At the DFT (r2SCAN) level, the (110) Heusler Co2MnGa surface in Fm-3m (8.0 Å film) shows a density of states within about 0.2 eV of the Fermi energy of 0.748 states/eV per atom, a near-E_F spin polarization of -30.44 % and a maximum atom-resolved spin moment of 3.574 Bohr magnetons.
At the PBEsol+SOC level, a (001) film of Ba2CoN2 (about 13 Å thick (on the ordered crystal's own axes)) shows a density of states within about 0.2 eV of the Fermi energy of 0.543 states/eV per atom, a maximum atom-resolved spin moment of 0.795 Bohr magnetons and a largest single-atom μ_orb (magnitude) of 0.005 Bohr magnetons.
According to TM, the (100) Ti5Ge surface in Cmmm (5.8 Å film) has a density of states within about 0.2 eV of the Fermi energy of 1.238 states/eV per atom.
According to hybrid DFT (HSE06), HfPdAgIn in F-43m has a density of states within about 0.2 eV of the Fermi energy of 0.291 states/eV per atom and a ⟨v_F⟩ of 6.622 10⁵ m/s.
According to optPBE-vdW, Nb2B3 in Cmcm has a density of states within about 0.2 eV of the Fermi energy of 0.287 states/eV per atom.
At the DFT (PBEsol) level, the (101) KRh2As2 surface in I4/mmm (11.4 Å film) shows a density of states within about 0.2 eV of the Fermi energy of 0.473 states/eV per atom.
At the DFT (r2SCAN) level, Mn4AuC2As in P-6m2 shows a density of states within about 0.2 eV of the Fermi energy of 0.386 states/eV per atom, a near-E_F spin polarization of -6.83 % and a maximum atom-resolved spin moment of 2.748 Bohr magnetons.
At the rVV10 level, Zr3Se4Te2 in C2/m shows a density of states within about 0.2 eV of the Fermi energy of 0.166 states/eV per atom, a modulus of rigidity (Hill average) of 19.46 GPa, an aggregate Young's modulus Y (VRH) of 48.24 GPa and a Voigt-Reuss-Hill Poisson ratio ν_VRH of 0.239.